Simulation summary

crystal & space group & method & electronic DOS in a window of about ±0.2 eV centered on the Fermi energy [states/eV per atom] & average electron speed at the Fermi level [10⁵ m/s] \\
\hline
SrCaPtAu & F$\bar{4}$3m & r2SCAN+rVV10 & 0.466 & 6.970 \\